Simulation summary

fluorine-passivated α-Al2O3(0001) with 15.3 fluorine atoms per nm², reaction Al* + CH3CN(g) → Al(CH3CN)* at a top Al atom (originally bonded to 3 O and 3 F), lateral cell area of 1.37 nm² by ωB97M-V//r²SCAN+rVV10 (remark: not checked against measurements; a state may be metastable) -> reaction energy of the ligand's uptake 1.08 eV